Simulation summary

Task: estimate the HSE06 hybrid DFT result for CeZr2GeO8 (space group I-42m).
Answer: theoretical direct band gap 3.51 eV

Q: What does r2SCAN+rVV10 give for monoclinic VSe₂I₂ (space group C2/m)?
A: The theoretical direct band gap is 1.20 eV.

Task: estimate the HSE06 hybrid DFT result for I-copper tungsten selenide.
Answer: theoretical direct band gap 2.11 eV

Q: What does r2SCAN+rVV10 give for triclinic Hg₃Ga₄Se₉ (space group P1)?
A: The theoretical direct band gap is 1.17 eV.